{"formula": "Ca2TaVO6", "sg": "P-1", "xc": "r2SCAN+U", "24 component of the elastic stiffness tensor in Voigt notation [GPa]": 0.8, "25 component of the elastic stiffness tensor in Voigt notation [GPa]": 1.0, "26 component of the elastic stiffness tensor in Voigt notation [GPa]": -1.0, "34 component of the elastic stiffness tensor in Voigt notation [GPa]": 3.1, "35 component of the elastic stiffness tensor in Voigt notation [GPa]": -0.8, "36 component of the elastic stiffness tensor in Voigt notation [GPa]": -4.3}
{"formula": "C3H5LiO4", "sg": "No. 14", "xc": "r2SCAN+rVV10", "effective mass of holes at an angle of 25° to [101] [m_0]": 1.7, "hole eff. mass (b direction) [m_0]": 13}
{"formula": "K4AtBr3", "sg": "No. 65", "xc": "r2SCAN+rVV10 shifted to the HSE06 gap", "direct absorption edge (α = 1 μm⁻¹) [eV]": 4.72, "computed E_onset − E_g [eV]": 0.28, "direct absorption edge (α = 10 μm⁻¹) [eV]": 5.80, "optical absorption coefficient for vertical transitions at a wavelength of 589 nm [per μm]": 0.00, "η_max of an ideal 0.5 μm thick solar cell (direct transitions only) [%]": 0.0}
{"formula": "Pa2PBr2", "sg": "No. 12", "xc": "r2SCAN+rVV10", "formation energy [eV atom⁻¹]": -1.43}
{"formula": "C15H18O5S2", "sg": "Cc", "xc": "r2SCAN+rVV10", "energy spacing of the two uppermost valence bands [eV]": 0.00}
{"formula": "CuPt2Nb", "sg": "No. 123", "xc": "r²SCAN", "worst-axis resistivity scaling figure of merit ρ_0 × λ [×10⁻¹⁶ Ω m²]": 10.8}
{"formula": "Fe8CrSc3", "sg": "No. 160", "xc": "r2SCAN + SOC", "MCA constant [MJ/m³]": 0.28, "magnetocrystalline energy [meV per magnetic atom]": 0.033, "μ₀H_a [T]": 0.84, "magnetic hardness parameter √(K/(μ₀M_s²))": 0.71, "upper bound on (BH)_max [kJ/m³]": 142, "spin-only saturation magnetization μ₀M_s [T]": 0.84}
{"formula": "YAgGa2Al", "sg": "I-4m2", "xc": "r²SCAN", "n(Y 4d) per atom summed over filled states": 2.1, "Y 4d-band center vs. E_F (occupied states) [eV]": -2.40, "n(Ag 4d) per atom summed over filled states": 9.7, "Ag 4d-band center vs. E_F (occupied states) [eV]": -5.79, "n(Ga 4s) per atom summed over filled states": 1.0, "Ga 4s-band center vs. E_F (occupied states) [eV]": -7.52}